Calculations on Bi<sub>2</sub>LuY in #123 (on the lattice of YUBi2) with HSE06 (remark: without LO-TO splitting) yield an ω<sub>max</sub>(Γ) of 129 1/cm.

With LDA, we obtain for 3R-tantalum disulfide a mean density of states in a window of roughly ±0.2 eV centred on E<sub>F</sub> of 0.762 states/eV per atom and an avg. Fermi velocity v<sub>F</sub> of 2.799 10⁵ m/s.